Simulation summary

crystal & system & theory & remark & result \\
\hline
hydroxylated (101) surface of α-cristobalite SiO$_2$, 4.9 OH nm⁻², all single silanols & reaction O-Si(OEt)3* → O-Si(OH)(OEt)2* + CH2=CH2 (alkene elimination; following O-H* + Si(OEt)4 → O-Si(OEt)3* + EtOH; the grafted Si is bonded to one O of the surface), 1.63 nm² surface cell & transition-state theory on RPBE//r2SCAN+rVV10 & not checked against measurements & log10 of the rate constant of crossing the barrier in s⁻¹ (100 °C) -12.1; log10 of the rate constant of crossing the barrier in s⁻¹ (200 °C) -6.8; log10 of the rate constant of crossing the barrier in s⁻¹ (300 °C) -3.4; log10 of the rate constant of crossing the barrier in s⁻¹ (400 °C) -1.0 \\
otherwise hydrogen-covered silicon (001)-(2×1) surface & reaction SiH3* → SiH* + H2(g) (elimination from an adsorbed fragment; the group's H leaves with one of its own H atoms) at the two atoms of one dimer (Si-SiH3 and Si-H), 2.36 nm² surface cell & transition-state theory on ωB97M-V//r2SCAN+rVV10 & not checked against measurements & log10 of the rate constant of crossing the barrier in s⁻¹ (400 °C) -2.1; log10 of the rate constant of crossing the barrier in s⁻¹ (600 °C) 1.4; log10 of the rate constant of crossing the barrier in s⁻¹ (800 °C) 3.7; log10 of the rate constant of crossing the barrier in s⁻¹ (1000 °C) 5.2 \\
H:Si(001)-2×1 & reaction SnCl2(g) + H* → SnHCl2* (insertion in a surface bond) at a surface Ge atom next to Si, 2.36 nm² supercell & transition-state theory on r2SCAN+rVV10 & not checked against measurements & log10 of the rate constant of crossing the barrier in s⁻¹ (from the adsorbed state, 800 °C) 6.1; log10 of the rate constant of crossing the barrier in s⁻¹ (from the adsorbed state, 1000 °C) 7.2 \\
Mo(110) with 0.9 I per nm² on its terrace & etch step *Mo + *I → MoI(g) (the Mo is an adatom, and takes I from the terrace), 1.12 nm² cell & transition-state theory on RPBE//r2SCAN+rVV10 & not checked against measurements; the products lie above the transition state & log10 of the rate constant of crossing the barrier in s⁻¹ (25 °C) 8.3; log10 of the rate constant of crossing the barrier in s⁻¹ (250 °C) 10.1; log10 of the rate constant of crossing the barrier in s⁻¹ (600 °C) 11.0 \\